| Formula | Case | Method | Remark | Result |
|---|---|---|---|---|
| amorphous InGaZnO4 of low density (4.75 g/cm³) | In atom (bonded to 5 O at 2.08 to 2.13 Å), defect-free, quenched sample 7 | r²SCAN | such values missed their lab check, which had only other elements; a learned potential made the glass | quadrupole coupling C_Q of ¹¹⁵In 134 MHz; field-gradient asymmetry η 0.78 |
| amorphous 4:1:1 indium-gallium-zinc oxide | In atom (bonded to 5 O at 2.04 to 2.36 Å), pristine structure from quench run 3 | LAK on r2SCAN geometries | such values missed their lab check, which had only other elements; a learned potential made the glass | quadrupole coupling C_Q of ¹¹⁵In -288 MHz |
| amorphous 4:2:3 indium-gallium-zinc oxide | In atom (bonded to 6 O; 3.69 Å from the defect) at an O vacancy (charge 0; the missing O was bonded to 2 In and 1 Ga; nearest metals Ga at 1.4 Å, In at 1.8 Å, In at 2.3 Å, Zn at 2.7 Å and Zn at 3.4 Å) | HSE06 on r2SCAN geometries | such values missed their lab check, which had only other elements; a learned potential made the glass | quadrupole coupling C_Q of ¹¹⁵In -143 MHz |
| amorphous 2:1:1 indium-gallium-zinc oxide | In atom (bonded to 5 O at 2.06 to 2.17 Å), pristine structure from quench run 1 | LAK on r2SCAN geometries | such values missed their lab check, which had only other elements; a learned potential made the glass | quadrupole coupling C_Q of ¹¹⁵In -168 MHz |